1. Cm2SeF4 [R-3m]: DFT-r2SCAN electron density of states mass 27 m_e, effective density of conduction states at 300 K 3.6e+21 per cm³, distance to the next conduction band of its spin 0.00 eV, hole mass 1.3 m_e, hole density of states mass 4.0 m_e, effective density of valence states at 300 K 2e+20 per cm³
2. CoF3Na [Cmcm]: r²SCAN+U electron density of states mass 34 m_e, effective density of conduction states at 300 K 4.9e+21 per cm³, distance to the next conduction band of its spin 0.91 eV, hole mass 12 m_e, hole density of states mass 16 m_e, effective density of valence states at 300 K 1.7e+21 per cm³
3. F4PmRb [Pnma]: DFT-r2SCAN electron density of states mass 0.62 m_e, effective density of conduction states at 300 K 1.2e+19 per cm³, distance to the next conduction band 0.07 eV, hole mass 17 m_e, hole density of states mass 20 m_e, effective density of valence states at 300 K 2.2e+21 per cm³
4. BaSi6ON8 [Imm2]: DFT-r2SCAN electron density of states mass 1.9 m_e, effective density of conduction states at 300 K 6.7e+19 per cm³, distance to the next conduction band 0.61 eV, hole mass 2.5 m_e, hole density of states mass 3.0 m_e, effective density of valence states at 300 K 1.3e+20 per cm³